Calculated properties

Crystal; Space group; Case; Theory; Median heat-carrier MFP [nm]; Median group velocity of heat-carrying phonons [km s⁻¹]; Median τph (heat carriers) [ps]
Ce3AgGeS7; P6_3, #173; absolute temperature 600 K; r²SCAN; 11; 2.3; 5.9
MgGe2O5; P-1, #2; absolute temperature 300 K; r²SCAN; 36; 3.9; 9.1
Gd4Zr3O12; P-1, #2; absolute temperature 600 K; r²SCAN; 19; 3.1; 5.7
ZnB2O4; C2/c, #15; absolute temperature 600 K; r²SCAN; 2.3; 3.5; 0.76
BaP3; C2/m, #12; absolute temperature 300 K; r²SCAN; 35; 2.3; 13
inverse spinel NiMn2O4; Imma, #74; absolute temperature 300 K; r2SCAN+U; 82; 3.6; 22
BeGeAsP; Cc, #9; absolute temperature 600 K; r²SCAN; 160; 3.2; 46
MnSnTeO6; P-31c, #163; absolute temperature 300 K; r2SCAN+U; 44; 3.0; 13
Mg2FeF6; P42/mnm; at 300 K; r2SCAN+U; 20; 3.2; 5.6
Sr2MnS3; Pnma; at 600 K; r²SCAN; 9.9; 2.5; 3.6
LaAu3Sc4O12; Im-3; at 300 K; r²SCAN; 110; 3.2; 35
BaW2O6; C2/m, #12; absolute temperature 300 K; r2SCAN+U; 13; 2.2; 6.6
Ce3AlVS7; P6_3, #173; absolute temperature 300 K; r²SCAN; 32; 2.2; 13
Rb2CeO3; C2/m, #12; absolute temperature 300 K; r²SCAN; 3.0; 1.8; 2.1
NiGeF6; P-31c; at 600 K; r2SCAN+U; 15; 2.8; 4.8
SnSe3; P21/m; at 300 K; r2SCAN+rVV10; 8.6; 1.4; 5.7